First-principles data

Within transition-state theory on rev-vdW-DF2//r2SCAN+rVV10 (no better than guessing on published processes), the initial uptake of MoCl5 after the inhibitor C6H6 (100 Pa; a layer with a one-molecule gap in each cell wherever it stays) on bare W(110) surface versus an amorphous Si3N4 surface with 4.3 NH2 per nm² and 4.3 NH per nm² (precursor pressure at the surface 10 Pa) (remark: this method missed its lab check on sticking probabilities; first steps on ideal surfaces, not a film's selectivity; one patch of a glass that a learned potential made; the slab has a lower form; this approach missed its lab check on selectivity; uptake on Si3N4 may be too high; uptake on W(110) may be too high) is found to have a base-10 logarithm of the uptake rate on W(110) relative to Si3N4 at 250 °C of 0.0 and a base-10 logarithm of the uptake rate on W(110) relative to Si3N4 at 400 °C of 0.5.